Calculated properties

According to LC-ωPBE-D3(BJ)/SMD//B3LYP-D4, hydrolysis of SiF3–OSi(OH)3 (a cluster mimicking SiO2) at the Si–O bond promoted by H2SO4(aq) (associative mechanism, 3 additional explicit waters, preformed etchant complex at 1 mol/L) (remark: this method missed its lab check; the vibrations don't confirm a saddle) has a ΔG_TS4 relative to the sum of the isolated reactants (Si-O scission, T = 25 °C) of 46.7 kJ mol⁻¹.

At the r2SCAN-D4/SMD//B3LYP-D4 level, the ethylenediamine-assisted hydrolysis of the Si–Si bond in the silicon cluster model Si(SiH3)F2-SiH3 in aqueous solution (extra explicit waters: 3, etchant: 1 M, mechanism: associative) (remark: this method missed its lab check) shows a ΔG(TS4) vs. separated reactants (H transfer, 25 °C) of -20.2 kJ mol⁻¹ and a Gibbs free energy of the product complex relative to the separated reactants at 25 °C of -139.3 kJ mol⁻¹.

At the ωB97M-V/C-PCM//B3LYP-D4 level, the aqueous cleavage of the Si-N bond of Si(NHSiH3)(NH2)2-NH2 (a cluster model of silicon nitride) by water (3 further explicit waters, in pure water, associative path) (remark: this method missed its lab check) shows a ΔG_TS4 relative to the sum of the isolated reactants (Si-N scission, T = 25 °C) of 5.1 kJ mol⁻¹ and a Gibbs free energy of the product complex relative to the separated reactants at 25 °C of -34.3 kJ mol⁻¹.

According to LC-ωPBE-D3(BJ)/SMD//B3LYP-D4, the splitting of ZrF3-OZr(OH)3 (ZrO2 model cluster) at the Zr–O bond by H2O2 (its O–O bond remaining unbroken) under aqueous conditions (pathway with the entering group first bound to the metal, at 1 M etchant with 3 more explicit waters) (remark: this method missed its lab check; includes the metal's uptake of water; the metal may hold too few waters; forms with a further bridge, which can be much lower, were left out) has a free energy of TS4 (2 hydrogen transfers) relative to the isolated reactants at 25 °C of -53.5 kJ mol⁻¹, a Gibbs energy of the fourth intermediate relative to the separated reactants (with the bond whole and a new group other than water on the metal, 25 °C) of -56.5 kJ/mol, a free energy of TS5 (Zr-O bond breaking) at 25 °C with respect to the separated reactants of -50.1 kJ mol⁻¹ and a Gibbs free energy of the product complex relative to the separated reactants at 25 °C of -85.4 kJ mol⁻¹.

According to PBE0-D3(BJ)/SMD//B3LYP-D4, the breaking of the Ge-O bond in a cluster model of GeO2, Ge(OH)F2-OGe(OH)3, on reaction with H3PO4 in the aqueous phase (extra explicit waters: 3, etchant: 1 M, mechanism: associative) (remark: this method missed its lab check; in ωB97M-V/SMD it lies below a neighboring minimum, so is no barrier from that side) has a free energy of TS4 (2 hydrogen transfers) relative to the isolated reactants at 25 °C of -1.2 kJ mol⁻¹.

According to ωB97M-V/C-PCM//B3LYP-D4, H2F3⁻ attack on a SiF3-OSiH3 cluster representing SiO2 with Si–O bond rupture in aqueous medium (extra explicit waters: 3, etchant: 1 M, mechanism: associative) (remark: this method missed its lab check) has a ΔG_TS4 relative to the sum of the isolated reactants (Si-O scission, T = 25 °C) of -7.9 kJ mol⁻¹ and a Gibbs free energy of the product complex relative to the separated reactants at 25 °C of -26.4 kJ mol⁻¹.

At the ωB97M-V/SMD//B3LYP-D4 level, the hydrolytic cleavage by liquid water of the Si–N bond in Si(OSiH3)3-NHSiH3 (a molecular model of SiO_xN_y) (in neat water with 3 additional explicit waters, associative route) (remark: this method missed its lab check) shows a ΔG_TS4 relative to the sum of the isolated reactants (Si-N scission, T = 25 °C) of 24.5 kJ mol⁻¹ and a Gibbs free energy of the product complex relative to the separated reactants at 25 °C of -4.5 kJ mol⁻¹.

According to r2SCAN-D4/SMD//B3LYP-D4, H2SO4-promoted Si–N hydrolysis of the silicon nitride model cluster Si(NHSiH3)2F-NHSiH3 in water (associative mechanism, 3 additional explicit waters, preformed etchant complex at 1 mol/L) (remark: this method missed its lab check) has a free energy of TS4 (2 hydrogen transfers) relative to the isolated reactants at 25 °C of 22.0 kJ mol⁻¹, a Gibbs free energy of the fourth intermediate (adduct) relative to the separated reactants at 25 °C of 7.8 kJ mol⁻¹, a Gibbs free energy of the fifth intermediate (adduct) relative to the separated reactants at 25 °C of -2.5 kJ mol⁻¹, a free energy of TS5 (Si-O bond breaking) at 25 °C with respect to the separated reactants of 22.5 kJ mol⁻¹, a relative Gibbs energy of adduct IM6 at 25 °C (separated reactants = 0) of 5.3 kJ mol⁻¹ and a relative Gibbs energy of adduct IM7 at 25 °C (separated reactants = 0) of -7.2 kJ mol⁻¹.